Computed values

HISS run on near-interface V_Si in the HfO2/SiO2/Si(001) gate stack, 3.0 Å into the Si from interface 1, the upper (001) face of Si against SiO2, at a site bonded to 4 Si (remark: one site in one model; one charge is only metastable; a nearby site is lower; a lower state of another sort isn't counted; not converged with the cell's size; the same calculation in HSE06 missed its lab check) finished: ε(-1/-2) − E_VBM, Si = 1.42 eV
HISS run on interstitial H near the interface of HfO2 on Si(001), 0.7 Å into the amorphous HfO2 from interface 1, the upper (001) face of Si against HfO2, bonded to 1 O at charge +1, bonded to 1 Hf + 1 Si at charge -1 (remark: one site in one model; one charge is only metastable; its depth differs with its charge; the same calculation in HSE06 missed its lab check) finished: ε(+1/-1) − E_VBM, Si = 1.59 eV
HISS run on Si vacancy near the Si3N4/Si(001) interface, 5.4 Å into the Si from interface 1, at a site bonded to 4 Si (remark: one site in one model; the same calculation in HSE06 missed its lab check) finished: ε(+2/+1) − E_VBM, Si = 0.02 eV, ε(+1/0) − E_VBM, Si = 0.12 eV, ε(0/-1) − E_VBM, Si = 1.17 eV
TASK run on O vacancy near the interface of ZrO2/SiO2 on Si(001), 2.7 Å into the amorphous SiO2 from interface 3, the second interface of SiO2 with ZrO2, at a site bonded to 1 Si + 1 Zr (remark: one site in one model; the same calculation in HSE06 missed its lab check) finished: ε(+1/0) − E_VBM, Si = 0.24 eV